normal As-As bond with 2 extra F atoms near the Al2O3/In0.5Ga0.5As(001) interface with As termination, 1.2 Å into In0.5Ga0.5As from its As-terminated (001) underside, which forms interface 2 with Al2O3
functional: HSE06
remark: one site in one model; a lower state of another sort isn't counted; includes a wider rearrangement of the stack; not checked against measurements
energy released on binding 2 free F atoms at constant charge 0: 8.76 eV
E_b relative to 2 isolated F atoms (E_b > 0 if bound), E_F at the valence band maximum of In0.5Ga0.5As: 8.76 eV

V_O with 2 added F near the m-HfO2(001)/a-SiO2 interface, depth in a-SiO2 = 6.2 Å, relative to interface 1
functional: r2SCAN
remark: one site in one model; includes a wider rearrangement of the stack; not checked against measurements
binding energy (positive if bound) relative to 2 free F atoms (Fermi level at the VBM of monoclinic HfO2): 7.84 eV

complex of one oxygen vacancy and 2 fluorine atoms near the interface of HfSiO4 on Si(001), depth 0.4 Å into a-HfSiO4 above interface 1, the upper Si(001) face
functional: HISS
remark: one site in one model; a lower structure may be missing; not checked against measurements
dissociation energy into 2 free F atoms, Fermi level at the VBM of Si: 10.16 eV

O vacancy decorated with 2 F atoms in the interfacial region of Al2O3 on GaN(0001), 1.1 Å deep in a-Al2O3 on N-face GaN (000-1), interface 2
functional: r2SCAN
remark: one site in one model; a nearby site is lower; a lower state of another sort isn't counted; a lower structure may be missing; not checked against measurements
E_b relative to 2 isolated F atoms (E_b > 0 if bound), E_F at the valence band maximum of GaN: 9.36 eV

N-vacancy–2F complex near the interface of a Si3N4 overlayer on the polar GaN faces, 1.2 Å deep in a-Si3N4 on Ga-face GaN (0001), interface 1
functional: HSE06
remark: one site in one model; not checked against measurements
energy released on binding 2 free F atoms at constant charge +1: 10.04 eV
E_b relative to 2 isolated F atoms (E_b > 0 if bound), E_F at the valence band maximum of GaN: 8.33 eV
E_b relative to 2 isolated F atoms (E_b > 0 if bound), E_F at midgap of GaN: 10.04 eV
E_bind (positive = bound) referenced to 2 F atoms in vacuum, E_F = E_C of GaN: 9.23 eV

V_O with 2 added F near the a-SiO2/a-InGaZnO4 interface, depth in a-InGaZnO4 = 6.3 Å, relative to interface 2
functional: r2SCAN
remark: one site in one model; an unsure charge correction; a lower structure may be missing; its depth differs with its charge; not checked against measurements
−ΔE for the capture of 2 free F atoms, E_F at the VBM of a-InGaZnO4: 5.81 eV
passivation energy gain relative to 2 free F atoms (positive = bound), for a midgap Fermi level in a-InGaZnO4: 7.32 eV
binding energy against dissociation into 2 free F atoms (positive = bound), at E_F = E_C of amorphous InGaZnO4: 8.83 eV